According to RPBE, a pseudomorphic Ni overlayer on clean cubic TaN(100) (remark: the same calculation in r2SCAN+rVV10 missed its lab check on wetting; depends on the slab's thickness, as the crystal is unstable; includes a change of the substrate itself; a soft, vacancy-free slab, unlike the real crystal; the slab's layers can slide, which moves energies by 0.2 eV) has a differential formation energy per atom of monolayer 1, unstrained bulk metal reference (wetting if negative) of 0.55 eV, a formation energy per atom of monolayer 2 relative to the unstrained bulk metal of -0.12 eV, a Δγ for the first monolayer, bulk-metal reference of 0.92 J/m^2 and a binding energy per atom of the first monolayer relative to free atoms (positive = bound) of 3.58 eV.

According to r2SCAN+rVV10, a coherent epitaxial Rh film on Fe(100) (remark: this method missed its lab check on wetting) has a differential formation energy per atom of monolayer 1, unstrained bulk metal reference (wetting if negative) of -0.43 eV, a formation energy per atom of monolayer 2 relative to the unstrained bulk metal of 0.51 eV, a Δγ for the first monolayer, bulk-metal reference of -0.85 J/m^2, a binding energy per atom of the first monolayer relative to free atoms (positive = bound) of 6.22 eV and a ΔE$_{bury}$ per atom (first ML beneath one substrate layer) of 0.06 eV.

At the GGA-PBEsol level, pseudomorphic Rh on Cu(110) (remark: the same calculation in r2SCAN+rVV10 missed its lab check on wetting) shows a differential formation energy per atom of monolayer 1, unstrained bulk metal reference (wetting if negative) of 0.68 eV, a formation energy per atom of monolayer 2 relative to the unstrained bulk metal of 0.09 eV, a formation energy per atom of monolayer 3 relative to the unstrained bulk metal of 0.25 eV, a Δγ for the first monolayer, bulk-metal reference of 1.22 J/m^2, a binding energy per atom of the first monolayer relative to free atoms (positive = bound) of 5.99 eV and a ΔE$_{bury}$ per atom (first ML beneath one substrate layer) of -0.41 eV.

At the rev-vdW-DF2 level, pseudomorphic Mo on bare TiN(111), ending in Ti (remark: the same calculation in r2SCAN+rVV10 missed its lab check on wetting; the slab's magnetism may be an artefact) shows a differential formation energy per atom of monolayer 1, unstrained bulk metal reference (wetting if negative) of 0.61 eV, a formation energy per atom of monolayer 2 relative to the unstrained bulk metal of -0.02 eV, a formation energy per atom of monolayer 3 relative to the unstrained bulk metal of 0.45 eV, a Δγ for the first monolayer, bulk-metal reference of 1.26 J/m^2 and a binding energy per atom of the first monolayer relative to free atoms (positive = bound) of 6.15 eV.

At the rev-vdW-DF2 level, a pseudomorphic Ta overlayer on clean cubic TaN(100) (remark: the same calculation in r2SCAN+rVV10 missed its lab check on wetting; depends on the slab's thickness, as the crystal is unstable; a soft, vacancy-free slab, unlike the real crystal; the slab's layers can slide, which moves energies by 0.2 eV) shows a differential formation energy per atom of monolayer 1, unstrained bulk metal reference (wetting if negative) of 0.64 eV, a formation energy per atom of monolayer 2 relative to the unstrained bulk metal of -0.11 eV, a Δγ for the first monolayer, bulk-metal reference of 1.07 J/m^2 and a binding energy per atom of the first monolayer relative to free atoms (positive = bound) of 7.62 eV.

According to r2SCAN+rVV10, pseudomorphic Ru on monolayer WS2 (remark: this method missed its lab check on wetting) has a differential formation energy per atom of monolayer 1, unstrained bulk metal reference (wetting if negative) of 2.71 eV, a formation energy per atom of monolayer 2 relative to the unstrained bulk metal of 0.76 eV, a formation energy per atom of monolayer 3 relative to the unstrained bulk metal of 1.00 eV, a Δγ for the first monolayer, bulk-metal reference of 4.99 J/m^2 and a binding energy per atom of the first monolayer relative to free atoms (positive = bound) of 3.96 eV.

According to rev-vdW-DF2, a coherent epitaxial Pt film on Ir(111) (remark: the same calculation in r2SCAN+rVV10 missed its lab check on wetting) has a differential formation energy per atom of monolayer 1, unstrained bulk metal reference (wetting if negative) of -0.36 eV, a formation energy per atom of monolayer 2 relative to the unstrained bulk metal of -0.02 eV, a formation energy per atom of monolayer 3 relative to the unstrained bulk metal of 0.06 eV, a Δγ for the first monolayer, bulk-metal reference of -0.89 J/m^2 and a ΔE$_{bury}$ per atom (first ML beneath one substrate layer) of 0.59 eV.

At the RPBE level, a coherent epitaxial Ag film on Al(110) (remark: the same calculation in r2SCAN+rVV10 missed its lab check on wetting) shows a differential formation energy per atom of monolayer 1, unstrained bulk metal reference (wetting if negative) of -0.27 eV, a formation energy per atom of monolayer 2 relative to the unstrained bulk metal of 0.08 eV, a formation energy per atom of monolayer 3 relative to the unstrained bulk metal of 0.01 eV, a Δγ for the first monolayer, bulk-metal reference of -0.37 J/m^2, a binding energy per atom of the first monolayer relative to free atoms (positive = bound) of 2.28 eV and a ΔE$_{bury}$ per atom (first ML beneath one substrate layer) of 0.25 eV.